Computed values

With RPBE ΔSCF on r2SCAN+rVV10 geometries, we obtain for a surface Ni atom (bonded to 4 Si, and to N of the adsorbate; 0.2 Å above the adsorbate-free surface's top heavy atom; one of 2 alike) beside intact adsorbed Sn(NMe2)4 on bare Pnma-NiSi(010) (shortest cell edge along b) (coverage = 0.44/nm2) (remark: its lab check passed, but had no case like this; the thin slab distorts; the surface is metastable, as it has a lower form; at best metastable, as a reacted form is lower) an EB(Ni 2p3/2) − EB(substrate Ni 2p3/2) of -0.71 eV.
Calculations on a surface Ni atom (bonded to 9 Ni, and to O and C of the adsorbate; 0.1 Å above the adsorbate-free surface's top heavy atom; one of 2 alike) beside reacted Mo(CO)6 (split into C5MoO5 (on Ni) and CO (on Ni)) on bare Ni(111) surface (coverage = 1.20/nm2) with RPBE ΔSCF on r2SCAN+rVV10 geometries (remark: its lab check passed, but had no case like this; other products may be lower; about the mean of a spin-split line) yield an EB(Ni 2p3/2) − EB(substrate Ni 2p3/2) of -0.23 eV.